CuAuSn2Sb2 [P-4m2]; hybrid DFT (HSE06); enthalpy of mixing ΔH_mix from the F-43m end members AuSnSb and CuSnSb 11.51 meV per atom